* orthorhombic CuSbTe (Pnma, No. 62): r2SCAN+rVV10 density of states at the Fermi energy 0.033 per eV per atom
* La3Rh4Ge4 (I-43m): DFT-r2SCAN density of states at the Fermi energy 0.77 per eV per atom
* La6AlTe5 (C2/m): r2SCAN+rVV10 density of states at the Fermi energy 0.50 per eV per atom
* tetragonal Co5Ni4Pt4 (I4/m, No. 87): DFT-r2SCAN density of states at the Fermi energy 0.88 per eV per atom
* orthorhombic SrMgInAl2 (Imm2, No. 44): DFT-r2SCAN density of states at the Fermi energy 0.25 per eV per atom
* La6RuTe5 (C2/m): r2SCAN+rVV10 density of states at the Fermi energy 0.47 per eV per atom
* tetragonal PrFeGe3 (I4mm, No. 107): DFT-r2SCAN density of states at the Fermi energy 0.30 per eV per atom
* tetragonal ordered Mg4.5Zn0.5Ga (P4/mmm, No. 123): DFT-r2SCAN density of states at the Fermi energy 0.36 per eV per atom
* tetragonal Ca2MnCu3Ge4 (P-4m2, No. 115): DFT-r2SCAN density of states at the Fermi energy 0.33 per eV per atom
* BaNi6As2 (P4/mmm): DFT-r2SCAN density of states at the Fermi energy 0.81 per eV per atom
* CoPd2Se2 (Ibam): DFT-r2SCAN density of states at the Fermi energy 0.48 per eV per atom
* rhombohedral YCo2Ni (R-3m, No. 166): DFT-r2SCAN density of states at the Fermi energy 0.50 per eV per atom
* tetragonal Sc3Ag2Zn (P4/mmm, No. 123): DFT-r2SCAN density of states at the Fermi energy 0.69 per eV per atom
* tetragonal Ca2YAu (P4mm, No. 99): DFT-r2SCAN density of states at the Fermi energy 0.69 per eV per atom
* orthorhombic Sc2Al3 (Fdd2, No. 43): DFT-r2SCAN density of states at the Fermi energy 0.72 per eV per atom
* monoclinic La3Pt4Zn7 (C2/m, No. 12): DFT-r2SCAN density of states at the Fermi energy 0.51 per eV per atom
* monoclinic Y8PtCu2 (C2/m, No. 12): DFT-r2SCAN density of states at the Fermi energy 0.75 per eV per atom
* PtSc6S4 (Cmcm): DFT-r2SCAN density of states at the Fermi energy 0.45 per eV per atom
* tetragonal Ti4Rh15Sn (P4/mmm, No. 123): DFT-r2SCAN density of states at the Fermi energy 0.85 per eV per atom
* monoclinic Ca2C2H (C2/c, No. 15): DFT-r2SCAN density of states at the Fermi energy 0.35 per eV per atom
* orthorhombic Gd6Co2Al (Immm, No. 71): DFT-r2SCAN density of states at the Fermi energy 0.58 per eV per atom
* orthorhombic VRh2Ir (Cmcm, No. 63): DFT-r2SCAN density of states at the Fermi energy 0.48 per eV per atom
* CaPt2Ga5 (Immm): DFT-r2SCAN density of states at the Fermi energy 0.25 per eV per atom
* orthorhombic MnRu3Ga2 (Cmmm, No. 65): DFT-r2SCAN density of states at the Fermi energy 0.46 per eV per atom
* LaPd4ZnAl2 (R-3m): DFT-r2SCAN density of states at the Fermi energy 0.42 per eV per atom
* orthorhombic SrRh (Cmcm, No. 63): DFT-r2SCAN density of states at the Fermi energy 0.57 per eV per atom
* cubic SrPt4In (F-43m, No. 216): DFT-r2SCAN density of states at the Fermi energy 0.32 per eV per atom
* trigonal Ni2PdSb6 (P-31m, No. 162): DFT-r2SCAN density of states at the Fermi energy 0.36 per eV per atom
* tetragonal BaSrCa2Pt (P4/mmm, No. 123): DFT-r2SCAN density of states at the Fermi energy 0.63 per eV per atom
* AuSnSe (Pnma): r2SCAN+rVV10 density of states at the Fermi energy 0.28 per eV per atom
* monoclinic CaRuSi2 (P21/m, No. 11): DFT-r2SCAN density of states at the Fermi energy 0.37 per eV per atom
* WPt2 (Cmcm): DFT-r2SCAN density of states at the Fermi energy 0.38 per eV per atom